DFT results

Calculations on a V_{O}^× center in monoclinic RbFeBP2O8(OH) in P21/c with r2SCAN+U yield a net magnetic moment of the vacancy supercell relative to the pristine supercell of 0.00 μB.
With DFT (r2SCAN), we obtain for a neutral Ni vacancy in C15 CaNi2 in Fd-3m a net magnetic moment of the vacancy supercell relative to the pristine supercell of -0.30 μB.
Calculations on a V_{O}^× center in orthorhombic Sm2PtO4 (samarium platinum oxide) in Cmce with DFT (r2SCAN) (remark: 4f moments left out) yield a net magnetic moment of the vacancy supercell relative to the pristine supercell of 0.00 μB.
Calculations on a V_{Al}^× center in hexagonal Al4GeC4 in P63mc with DFT (r2SCAN) yield a net magnetic moment of the vacancy supercell relative to the pristine supercell of 1.19 μB.
Calculations on a neutral Bi vacancy in Bi8Te3 in R-3m with DFT (r2SCAN) yield a net magnetic moment of the vacancy supercell relative to the pristine supercell of 0.00 μB.
Calculations on a V_{S}^× center in rhombohedral AlSiS in R-3m with hybrid DFT (HSE06) yield a net magnetic moment of the vacancy supercell relative to the pristine supercell of 0.00 μB.
With DFT (r2SCAN), we obtain for a neutral O vacancy in CaNb4O8 in Cm a net magnetic moment of the vacancy supercell relative to the pristine supercell of 0.72 μB.
Calculations on a V_{In}^× center in rocksalt indium monoselenide in Fm-3m with DFT (r2SCAN) yield a net magnetic moment of the vacancy supercell relative to the pristine supercell of 0.00 μB.
With DFT (r2SCAN), we obtain for a neutral Zn vacancy in Mg2ZnSe2S in Cmc21 a net magnetic moment of the vacancy supercell relative to the pristine supercell of 0.00 μB.
Calculations on a V_{N}^× center in trigonal Y3Zr2N4 (yttrium zirconium nitride) in P-3m1 with DFT (r2SCAN) yield a net magnetic moment of the vacancy supercell relative to the pristine supercell of 0.07 μB.
Calculations on a neutral Ti vacancy in Ti5NbIr6 in Immm with DFT (r2SCAN) yield a net magnetic moment of the vacancy supercell relative to the pristine supercell of 0.00 μB.
With DFT (r2SCAN), we obtain for a V_{O}^× center in orthorhombic MgZr2O5 (magnesium zirconium oxide) in Cmcm a net magnetic moment of the vacancy supercell relative to the pristine supercell of 0.00 μB.